Formula	System	Method	Mean distance from N to 3 Sn neighbours (for the defect's N) [Å]	Net spin moment [μB]
tetragonal stannous oxide	complex of an In substitutional on Sn and a N substitutional on O, charge 0, Cs symmetry	DFT (r2SCAN)	2.156	0